When the interface of InAs<sub>1−x</sub>P<sub>x</sub> (x = 0.5625) with In<sub>0.3125</sub>Ga<sub>0.6875</sub>As<sub>0.4375</sub>Sb<sub>0.5625</sub>, strained to InAs<sub>0.4375</sub>P<sub>0.5625</sub> (001) is calculated with HSE06+SOC, the band offset CBM(In<sub>0.3125</sub>Ga<sub>0.6875</sub>As<sub>0.4375</sub>Sb<sub>0.5625</sub>) − CBM(InAs<sub>0.4375</sub>P<sub>0.5625</sub>) is 0.213 eV, the band offset VBM(InAs<sub>0.4375</sub>P<sub>0.5625</sub>) − VBM(In<sub>0.3125</sub>Ga<sub>0.6875</sub>As<sub>0.4375</sub>Sb<sub>0.5625</sub>) is -0.682 eV, the calculated band gap E<sub>g</sub> of InAs<sub>0.4375</sub>P<sub>0.5625</sub> is 0.876 eV and the calculated band gap E<sub>g</sub> of In<sub>0.3125</sub>Ga<sub>0.6875</sub>As<sub>0.4375</sub>Sb<sub>0.5625</sub> is 0.407 eV.